formula  system  method  remark  result
ZrN/ZnO/ZrN stack in short circuit ((0001)-oriented wurtzite film, N-terminated (111) electrodes)  8 cation planes thick, rock-salt ZrN strained to fit the film, abrupt single-domain model  LDA on r2SCAN+rVV10 geometries  the same calculation in r2SCAN+rVV10 missed its lab check; carriers spilled into the film in r2SCAN+rVV10, so barriers and fields reflect a pinned band edge, not the interface; includes any change in the interface's bonding  change in electron Schottky barrier height on polarization reversal (P away from minus toward the electrode) 1.20 eV
short-circuited Mo(110)/Hf$_{0.5}$Zr$_{0.5}$O$_2$(001)/Mo(110) capacitor with a polar Pca2_1 film  8 cation planes thick, ordered alloy, bcc Mo strained to fit the film, abrupt single-domain model, polarization counted from cubic fluorite, with W in place of all the outermost cations and 1 O added for each outermost cation at its top interface, at the bottom electrode  r2SCAN+rVV10  this method missed its lab check; includes any change in the interface's bonding  change in electron Schottky barrier height on polarization reversal (P away from minus toward the electrode) 0.16 eV; effective screening length of the electrodes 0.015 Å
a shorted capacitor of wurtzite Ga0.67Sc0.33N (0001) between Mo(110) electrodes  8 cation planes thick, ordered alloy with zigzag chains of the rarer cation, bcc Mo strained to fit the film, single domain  PBEsol with a finer k-mesh on r2SCAN+rVV10 geometries  the same calculation in r2SCAN+rVV10 missed its lab check; the electrode is strained by up to 5.2%; an interface reacted; includes any change in the interface's bonding  change in electron Schottky barrier height on polarization reversal (P away from minus toward the electrode) -0.09 eV
shorted capacitor of polar (Pca21) Hf0.5Zr0.5O2 (001) on Ti-ended TiN(111) and under Au(111)  8 cation planes thick, ordered alloy, rock-salt TiN and fcc Au strained to fit the film, abrupt single-domain model, polarization counted from cubic fluorite, at the bottom electrode  RPBE on r2SCAN+rVV10 geometries  the same calculation in r2SCAN+rVV10 missed its lab check; an electrode reconstructed; includes any change in the interface's bonding  change in electron Schottky barrier height on polarization reversal (P away from minus toward the electrode) 0.83 eV
slab of hexagonal wurtzite ZnO(0001) in contact on both sides with the (0001) surface of short-circuited rhenium electrodes  8 cation planes thick, hcp Re strained to fit the film, single domain  r2SCAN+rVV10  this method missed its lab check; an interface reacted; a band edge is near the Fermi level in r2SCAN+rVV10, so carriers may spill into the film; includes any change in the interface's bonding  change in electron Schottky barrier height on polarization reversal (P away from minus toward the electrode) -0.82 eV; effective screening length of the electrodes -0.040 Å
(001)-oriented polar orthorhombic Hf$_{0.5}$Zr$_{0.5}$O$_2$ (space group Pca2_1) between short-circuited titanium-terminated TiN(111) electrodes  8 cation planes thick, ordered alloy, rock-salt TiN strained to fit the film, abrupt single-domain model, polarization counted from cubic fluorite, with La in place of all the outermost cations and 1/2 O removed for each outermost cation at its top interface, at the top electrode  r2SCAN+rVV10  this method missed its lab check; sensitive to spin; includes any change in the interface's bonding  change in electron Schottky barrier height on polarization reversal (P away from minus toward the electrode) 0.81 eV; effective screening length of the electrodes 0.078 Å
(001)-oriented polar orthorhombic Hf$_{0.5}$Zr$_{0.5}$O$_2$ (space group Pca2_1) between short-circuited nitrogen-terminated VN(111) electrodes  8 cation planes thick, ordered alloy, rock-salt VN strained to fit the film, abrupt single-domain model, polarization counted from cubic fluorite  r2SCAN+rVV10  this method missed its lab check; an electrode reconstructed; sensitive to spin; includes any change in the interface's bonding  change in electron Schottky barrier height on polarization reversal (P away from minus toward the electrode) -1.51 eV; effective screening length of the electrodes -0.090 Å
(001)-oriented polar orthorhombic Hf$_{0.5}$Zr$_{0.5}$O$_2$ (space group Pca2_1) between short-circuited niobium-terminated NbN(111) electrodes  8 cation planes thick, ordered alloy, rock-salt NbN strained to fit the film, abrupt single-domain model, polarization counted from cubic fluorite  RPBE on r2SCAN+rVV10 geometries  the same calculation in r2SCAN+rVV10 missed its lab check; an electrode reconstructed; a band edge may be pinned at the Fermi level; electrons in the film probably pin an interface's barrier; includes any change in the interface's bonding  change in electron Schottky barrier height on polarization reversal (P away from minus toward the electrode) 0.49 eV
MFM capacitor at 0 V (ferroelectric: tetragonal P4mm PbZr$_{0.5}$Ti$_{0.5}$O$_3$ (001), both electrodes: Cr (001))  16 cation planes thick, ending in (Zr,Ti)O2 below and PbO above, ordered alloy, bcc Cr strained to fit the film, abrupt single-domain model, at the top electrode  PBEsol with a finer k-mesh on r2SCAN+rVV10 geometries  the same calculation in r2SCAN+rVV10 missed its lab check; sensitive to spin; a band edge may be pinned at the Fermi level; carriers spilled into the film in r2SCAN+rVV10, so barriers and fields reflect a pinned band edge, not the interface; electrons in the film probably pin an interface's barrier; includes any change in the interface's bonding  change in electron Schottky barrier height on polarization reversal (P away from minus toward the electrode) -0.05 eV
(0001)-oriented wurtzite Al$_{0.67}$Sc$_{0.33}$N between shorted (110)-oriented molybdenum electrodes  8 cation planes thick, ordered alloy with zigzag chains of the rarer cation, bcc Mo strained to fit the film, abrupt single-domain model, with W in place of the metal of the electrode's first plane at its top interface, at the bottom electrode  PBEsol with a finer k-mesh on r2SCAN+rVV10 geometries  the same calculation in r2SCAN+rVV10 missed its lab check; includes any change in the interface's bonding  change in electron Schottky barrier height on polarization reversal (P away from minus toward the electrode) -0.31 eV
a shorted capacitor of wurtzite Zn0.67Mg0.33O (0001) between N-ended ZrN(111) electrodes  8 cation planes thick, ordered alloy with zigzag chains of the rarer cation, rock-salt ZrN strained to fit the film, abrupt single-domain model  RPBE on r2SCAN+rVV10 geometries  the same calculation in r2SCAN+rVV10 missed its lab check; an electrode reconstructed; a band edge is near the Fermi level in r2SCAN+rVV10, so carriers may spill into the film; includes any change in the interface's bonding  change in electron Schottky barrier height on polarization reversal (P away from minus toward the electrode) 0.57 eV
(0001)-oriented wurtzite Al$_{0.67}$Sc$_{0.33}$N between shorted (111)-oriented platinum electrodes  8 cation planes thick, ordered alloy with zigzag chains of the rarer cation, fcc Pt strained to fit the film, abrupt single-domain model, with Al in place of the metal of the electrode's first plane at its top interface, at the top electrode  r2SCAN+rVV10  this method missed its lab check; an electrode reconstructed; includes any change in the interface's bonding  change in electron Schottky barrier height on polarization reversal (P away from minus toward the electrode) 0.78 eV; effective screening length of the electrodes 0.033 Å
(0001)-oriented wurtzite Ga$_{0.67}$Sc$_{0.33}$N between shorted (111)-oriented rhodium electrodes  8 cation planes thick, ordered alloy with zigzag chains of the rarer cation, fcc Rh strained to fit the film, abrupt single-domain model  RPBE on r2SCAN+rVV10 geometries  the same calculation in r2SCAN+rVV10 missed its lab check; includes any change in the interface's bonding  change in electron Schottky barrier height on polarization reversal (P away from minus toward the electrode) -0.28 eV
(001)-oriented polar orthorhombic HfO$_2$ (space group Pca2_1) between short-circuited tantalum-terminated TaC(111) electrodes  8 cation planes thick, rock-salt TaC strained to fit the film, abrupt single-domain model, polarization counted from cubic fluorite  spin-polarized r2SCAN+rVV10 on geometries relaxed without spin  the same calculation in r2SCAN+rVV10 missed its lab check; includes any change in the interface's bonding  change in electron Schottky barrier height on polarization reversal (P away from minus toward the electrode) -0.85 eV
a shorted capacitor of wurtzite Al0.86B0.14N (0001) between N-ended VN(111) electrodes  8 cation planes thick, ordered alloy with zigzag chains of the rarer cation, rock-salt VN strained to fit the film, single domain  RPBE on r2SCAN+rVV10 geometries  the same calculation in r2SCAN+rVV10 missed its lab check; an electrode reconstructed; an interface reacted; sensitive to spin; includes any change in the interface's bonding  change in electron Schottky barrier height on polarization reversal (P away from minus toward the electrode) 0.19 eV
a shorted capacitor of polar (Pca21) ZrO2 (001) between LaO-ended LaNiO3(001) electrodes  8 cation planes thick, cubic perovskite LaNiO3 strained to fit the film, abrupt single-domain model, polarization counted from cubic fluorite  RPBE on r2SCAN+rVV10 geometries  the same calculation in r2SCAN+rVV10 missed its lab check; the electrode is strained by up to 5.7%; an electrode reconstructed; includes any change in the interface's bonding  change in electron Schottky barrier height on polarization reversal (P away from minus toward the electrode) 0.34 eV